{"formula": "CdMnSe2", "sg": "Cm", "case": "+1.6% biaxial (001) strain at constant perpendicular cell length", "xc": "mBJ", "mean electron effective mass [m_e]": 0.26}